transition-state theory on HSE06-D3(BJ)//r²SCAN+rVV10 predicts that the reaction O-BCl2* + H2O2 → O-BCl(OOH)* + HCl (co-reactant's ligand exchange; following O-H* + BCl3 → O-BCl2* + HCl; the grafted B is bonded to one O of the surface) on hydroxylated α-cristobalite SiO2(101) (single silanols, 4.9 OH/nm²) (1.63 nm² cell) (remark: r2SCAN+rVV10 missed its lab check on barriers; the products lie above the transition state) has a log10 of the rate of crossing the barrier in s⁻¹ (from the gas at 1 Torr, per free site, 200 °C) of 4.2, a log10 of the rate of crossing the barrier in s⁻¹ (from the gas at 1 Torr, per free site, 300 °C) of 3.4, a log10 of the rate of crossing the barrier in s⁻¹ (from the gas at 1 Torr, per free site, 400 °C) of 2.9, a log10 of the rate constant of crossing the barrier in s⁻¹ (from the adsorbed state, 100 °C) of 8.6, a log10 of the rate constant of crossing the barrier in s⁻¹ (from the adsorbed state, 200 °C) of 9.4 and a log10 of the rate constant of crossing the barrier in s⁻¹ (from the adsorbed state, 300 °C) of 9.9.
transition-state theory on RPBE//r²SCAN+rVV10 gives the etch step (*Ge)2GeF2 + HCl(g) → (*Ge)GeClF2 + *GeH (HCl breaking the Ge-Ge back bond; once the site has reacted with 1 HF) on (111)-oriented germanium in which every top surface atom carries one H atom (1.25 nm² cell) (remark: r2SCAN+rVV10 missed its lab check on barriers) a log10 of the rate of crossing the barrier in s⁻¹ (from the gas at 1 Torr, per free site, 25 °C) of -26.9, a log10 of the rate of crossing the barrier in s⁻¹ (from the gas at 1 Torr, per free site, 250 °C) of -14.2 and a log10 of the rate of crossing the barrier in s⁻¹ (from the gas at 1 Torr, per free site, 600 °C) of -7.2.